First-principles data

crystal & symmetry & functional & result \\
\hline
MgYLuO4 & I4mm & DFT-PBE & electron effective mass 0.53 m0 \\
Ti2GeO6 & C222 & DFT-HSE06 & computed lowest direct bandgap 5.262 eV \\